rhombohedral LiLu2TaO6 (R3) / r2SCANh / atomic volume 12.5 Å3/atom
tetragonal Tl2MnPdF6 (P4/mmm) / HSE06 / atomic volume 15.9 Å3/atom
Cu2HfZrSe4 (Fmm2) / r2SCAN / atomic volume 24.0 Å3/atom
tetragonal TiFe2Zn (I4/mmm) / r2SCAN / crystallographic density Dx 7.09 g/cc / cohesive energy of the solid 3.92 eV per atom / electronic density of states at the Fermi level N(EF) 0.688 per eV per atom